{"formula": "c-BN", "case": "vanadium incorporated on the boron sublattice, charge +1, spin 1/2, about D2d symmetry, nucleus: B with 4 N at 1.56 to 1.57 Å, 3.62 Å from the atom with the most spin, mean of 2 alike", "xc": "HSE06", "remark": "in a test radical the isotropic part was over 25% off the all-electron value", "smallest-magnitude ¹¹B A-tensor principal component [MHz]": -0.50, "intermediate-magnitude principal value of A(¹¹B) [MHz]": -0.51, "principal ¹¹B hyperfine coupling constant with the largest absolute value [MHz]": 1.10, "part of the ¹¹B hyperfine constant a_iso due to core-electron spin polarization [MHz]": 0.00}